Calculated properties

Bi2Se3 (space group Immm); r2SCAN+rVV10; density: 7.14 g/cm³; energy above competing phases: 77 meV/atom; cohesive energy: 3.00 eV/atom [experiment: Bi2Se3 (R-3m): cohesive energy 2.62 eV per atom (heats of formation); Bi2Se3 (tetradymite, R-3m): density 7.51 g/cm³]
tetragonal La₄Ac₂O₆Te₃ (space group I4/mmm); DFT (PBEsol); density: 7.38 g/cm³
GaPBr4Cl4 (space group P-4m2); r2SCAN+D4; density: 3.12 g/cm³; energy above competing phases: -1 meV/atom
monoclinic YSc₂Se₃Cl₃ (space group P2/c); r2SCAN+rVV10; density: 3.73 g/cm³; energy above competing phases: 28 meV/atom; cohesive energy: 5.03 eV/atom
tetragonal La₄YAcIn₂ (space group I4/mmm); DFT (PBEsol); density: 7.36 g/cm³; states at Fermi level: 1.35 per eV per atom
orthorhombic NiSiS (space group Pca2₁); DFT (r2SCAN); density: 4.71 g/cm³; energy above competing phases: 176 meV/atom; cohesive energy: 4.56 eV/atom
B2 FeSi; DFT (r2SCAN); density: 6.87 g/cm³; cohesive energy: 4.94 eV/atom; states at Fermi level: 0.129 per eV per atom [experiment: FeSi (P213): density 6.1 g/cm³ (300 K)]
tetragonal BaZnPF (space group P4/nmm); DFT (r2SCAN); density: 5.15 g/cm³; energy above competing phases: -14 meV/atom; cohesive energy: 4.05 eV/atom
cubic YMg₃Au₄ (space group Im3̄m); DFT (PBE); density: 9.95 g/cm³; energy above competing phases: 84 meV/atom; cohesive energy: 3.23 eV/atom; states at Fermi level: 0.56 per eV per atom
LiPb2SbTe4 (space group R-3m); r2SCAN+rVV10; density: 6.95 g/cm³; cohesive energy: 3.06 eV/atom
orthorhombic RbCuO₂ (space group Cmcm); r2SCAN+rVV10; density: 3.98 g/cm³; energy above competing phases: -61 meV/atom; cohesive energy: 3.82 eV/atom
tetragonal NbON (space group I4₁md); DFT (r2SCAN); density: 5.17 g/cm³; energy above competing phases: 87 meV/atom; cohesive energy: 6.57 eV/atom
CsTlF4 (space group Amm2); DFT (r2SCAN); density: 5.17 g/cm³; energy above competing phases: 22 meV/atom [experiment: CsTlF4 (Pca21): density 5.86 g/cm³ (X-ray)]
HfTa4C5 (space group I4/mmm); DFT (r2SCAN); density: 14.09 g/cm³; energy above competing phases: 14 meV/atom; cohesive energy: 8.40 eV/atom; states at Fermi level: 0.28 per eV per atom
K2TiSi3O9 (space group P63/m); DFT (r2SCAN); density: 2.97 g/cm³; energy above competing phases: -19 meV/atom; cohesive energy: 6.03 eV/atom
trigonal Mg₂Al₂Se₅ (space group P3̄m1); rev-vdW-DF2; density: 3.91 g/cm³; energy above competing phases: 19 meV/atom
orthorhombic BaIn₆ (space group Cmmm); DFT (r2SCAN); density: 6.58 g/cm³; energy above competing phases: 64 meV/atom; cohesive energy: 2.65 eV/atom; states at Fermi level: 0.45 per eV per atom
CaPd6Pb (space group Fm-3m); DFT (PBEsol); density: 11.19 g/cm³; states at Fermi level: 0.69 per eV per atom
tetragonal MoB (space group I4₁/amd); DFT (r2SCAN); density: 8.61 g/cm³; energy above competing phases: -107 meV/atom; cohesive energy: 6.44 eV/atom; states at Fermi level: 0.31 per eV per atom [experiment: density 8.8 g/cm³ (α)]
monoclinic LiP₂ (space group P2/m); DFT (r2SCAN); density: 1.99 g/cm³; cohesive energy: 3.14 eV/atom
monoclinic Cd₃UO₆ (space group P2₁/c); DFT (r2SCAN); density: 8.22 g/cm³; energy above competing phases: 12 meV/atom; cohesive energy: 4.66 eV/atom
orthorhombic YSeCl (space group Pmmn); r2SCAN+rVV10; density: 3.94 g/cm³; energy above competing phases: 7 meV/atom; cohesive energy: 5.20 eV/atom
HgCrO4 (space group Cmcm); r2SCAN+rVV10; density: 6.02 g/cm³; energy above competing phases: 11 meV/atom; cohesive energy: 3.99 eV/atom [experiment: HgCrO4 (monoclinic): density 6.06 g/cm³ (298 K)]
gamma′-Fe₃PtN; DFT (r2SCAN); density: 10.99 g/cm³; energy above competing phases: -13 meV/atom; cohesive energy: 5.11 eV/atom; states at Fermi level: 0.66 per eV per atom